Computed values

scalar-relativistic ωB97M-V predicts that an isolated pair of neutral Ga and Bi atoms (lowest electronic state found, spin-unrestricted) (remark: unlike r2SCAN's) has a net number of unpaired electrons at 0.4 Å of 2, a net number of unpaired electrons at 0.45 Å of 2, a net number of unpaired electrons at 0.5 Å of 2 and a net number of unpaired electrons at 0.6 Å of 0.00.

r2SCAN ΔSCF gives a Ga atom (with a share of the trapped electrons; neighbours O at 1.86, 1.87 and 1.89 Å; nearest metal Ga at 2.40 Å; 2.95 Å from the defect) at interstitial H (charge -1; as a hydroxyl; nearest metals Zn at 2.6 Å, In at 2.6 Å, In at 2.7 Å, Ga at 3.0 Å and Ga at 3.1 Å) in amorphous mixed oxide of indium, gallium and zinc in the atomic proportions 1:3:2 (remark: not checked against measurements; a learned potential made the glass; metals trap two of the electrons, and in HSE06 such forms are almost never as stable as charge +1; without the cell's charged background, about 0.2 eV higher per unit of positive charge) a gallium 2p core-level binding energy minus its mean value in the film without defects of -0.59 eV.

DFT-HSE06 gives interstitial F in a stack of amorphous SiO₂ between Ru(0001) electrodes with 1.1 more O per nm² (3.5 Å inside the electrode from interface 2, 10.5×10¹³ per cm²) (remark: one site in one model; run without spin) a q_B(F), the net Bader charge of -0.71 e.

DFT-r2SCAN predicts that an O atom (bonded to 1 In, 1 Ga and 1 Zn at 1.86 to 2.11 Å) in low-density non-crystalline InGaZnO₄ (mass density 5.53 g/cm³) (defect-free, quenched sample 7) (remark: such values missed their lab check; a learned potential made the glass) has a ¹⁷O quadrupolar coupling constant C_Q of 4.39 MHz and an asymmetry parameter of the nuclear quadrupole interaction of 0.67.

transition-state theory on rev-vdW-DF2//r2SCAN+rVV10 predicts that the reaction O-H* + MoCl5 → O-MoCl4* + HCl at a full inhibitor layer of bis(dimethylamino)dimethylsilane (bound by SiMe2(NMe2)2 + 2 H* → SiC4H13N* + C2H7N; 2.0 per nm²), less one molecule per cell, on a-WO₃ surface (4.1 OH nm⁻²) representing the native oxide of tungsten (1.46 nm² cell, gas at 10 Pa) (remark: not checked against measurements; a product has no bond to the surface, and might desorb; a structure isn't fully relaxed; a surface atom is drawn up, over an unknown barrier; from a constrained structure, not a true saddle; one patch of a glass that a learned potential made; with estimated vibrations) has a log10(k_rev/s⁻¹) at 400 °C of 10.5.

transition-state theory on HSE06-D3(BJ)//r2SCAN+rVV10 predicts that the reaction F* + H* → HF(g) (recombinative desorption) at an atom of a step's edge and a top atom bonded to it (Si-F and C-H) on otherwise hydrogen-covered (0001̄) face of 4H-SiC with bilayer steps (2.62 nm² cell) (remark: r2SCAN+rVV10 missed its lab check on barriers; the products lie above the transition state; the saddle may be that of another motion) has a log₁₀ of the first-order rate constant for barrier crossing at 1100 °C, in s⁻¹ of -0.3, a log₁₀ of the first-order rate constant for barrier crossing at 1350 °C, in s⁻¹ of 2.0 and a log₁₀ of the first-order rate constant for barrier crossing at 1600 °C, in s⁻¹ of 3.7.

non-spin-polarized r2SCAN+rVV10//rev-vdW-DF2 in VASP gives breakdown of CHCHCCH already adsorbed on molybdenum (110) into C₂H₂* and CHC* (remark: the same calculation in rev-vdW-DF2 missed its lab check; these minima needn't be the lowest) an intrinsic forward barrier from the minimum immediately before the transition state of 0.308 eV and a barrier of the reverse reaction from the nearest minimum on the product side of the transition state of 0.282 eV.

harmonic transition-state theory on rev-vdW-DF2 gives the reaction Rh(acac)(cod)* → Rh(CH3C(O)CHC(CH2)O)(cod)* + H* on Rh(111) precovered with 0.6 acac per nm² (1.57 nm² cell, acac: acetylacetonate, cod: 1,5-cyclooctadiene) (remark: this method missed its lab check on clean surfaces' barriers; any barrier to entering the layer is left out; may be too fast, as any rise to the separated fragments isn't counted) a base-10 logarithm of the reaction probability per incident gas molecule at 300 °C, if not blocked by the layer of 0.0.

ωB97M(2)//PBE0-D3(BJ) predicts that the gas-phase reaction GaMe2Br → GaMe2 + Br (remark: not checked against measurements) has a BDE at 298 K of 402.5 kJ/mol.

transition-state theory on rev-vdW-DF2//r2SCAN+rVV10 predicts that the reaction BuCHCH2 → C6H11* + H* (by C-H scission; BuCHCH2 = 1-hexene) on bare W(110) (1.13 nm² cell, gas at 10 Pa) (remark: this method missed its lab check on sticking probabilities; assumes that the H is carried off) has a lg(r_net / s⁻¹) per site, competing pathways excluded, T = 150 °C of 4.4, a lg(r_net / s⁻¹) per site, competing pathways excluded, T = 250 °C of 4.4, a lg(r_net / s⁻¹) per site, competing pathways excluded, T = 350 °C of 4.4 and a lg(r_net / s⁻¹) per site, competing pathways excluded, T = 450 °C of 4.3.

r2SCAN+rVV10 gives Hf(NEtMe)4 adsorbed on a free monolayer of MoS2, with one top S in 16 missing (coverage 0.72 per nm², intact) (remark: the gap nearly closes, so it's sensitive to the cell and method) a surface distortion energy of 0.00 eV, an adsorbate preparation energy of 0.07 eV, an adsorbate-surface interaction energy relative to the deformed fragments of -1.01 eV and a change in nonlocal dispersion energy on adsorption of -0.77 eV.

RPBE//r2SCAN+rVV10 gives the removal of one surface atom as Cu(g) on initially bare Cu(111), after adsorbing 1.5 I per nm² (0.66 nm² cell) (remark: not checked against measurements; an upper bound) a minimum removal energy over the sites sampled, any ligands coming from the surface of 3.48 eV.